Calculated properties

Q: What does HSE06+D3 give for Fe3(PO4)(OH)6·3H2O in R3m?
A: The theoretical least direct gap is 3.69 eV, the density is 2.77 g/cm³ and the energy above competing phases is 38 meV/atom.

Q: What does r2SCAN+rVV10 give for CsRbPa2Te6 in Fm-3m?
A: The formation energy is -1.10 eV per atom.

Q: What does DFT-HSE06 give for MnZrO3 in R3c?
A: The theoretical least direct gap is 4.56 eV.

Q: What does DFT-r2SCAN give for MnCo2As in P4/nmm?
A: The bulk modulus is 112 GPa.

Task: estimate the r2SCAN+U result for FeGaRh2O6 in P-6m2.
Answer: bulk modulus 221 GPa

Q: What does DFT-HSE06 give for Hg2W9O27 in Cmc2_1?
A: The volume is 14.4 Å³ per atom.

Task: estimate the r2SCAN+U result for BaCo2GeO6 in P2_1.
Answer: volume 16.6 Å³ per atom

Task: estimate the r2SCAN+rVV10 result for Hg4Se3IF in P-43m.
Answer: bulk modulus 44 GPa

Task: estimate the DFT-r2SCAN result for LiCaP in P-62m.
Answer: magnetic moment 0.00 μB per atom

Q: What does DFT-r2SCAN give for TaNb2O8 in C2/m?
A: The shear modulus is 63 GPa and the Young's modulus is 170 GPa.

Q: What does r2SCAN+rVV10 give for Hg5GaP2O in Pna21?
A: The magnetic moment is 0.00 μB per atom.

Task: estimate the r2SCAN+rVV10 result for CuCF6 in P2_1.
Answer: density 3.23 g/cm³, energy above competing phases 13 meV/atom and cohesive energy 4.10 eV/atom

Task: estimate the revTPSS result for CaIn2 in P6_3/mmc.
Answer: density 5.70 g/cm³ and states at Fermi level 0.18 per eV per atom

Task: estimate the DFT-r2SCAN result for silver metaniobate (AgNbO3) in C2/m.
Answer: magnetic moment 0.00 μB per atom

Task: estimate the DFT-r2SCAN result for SrLa3SbSe4 in P21/m.
Answer: density 5.64 g/cm³, cohesive energy 5.03 eV/atom and states at Fermi level 0.026 per eV per atom

Task: estimate the vdW-DF-cx result for Ac2NI3 in P-1 (no spin).
Answer: formation energy -1.62 eV per atom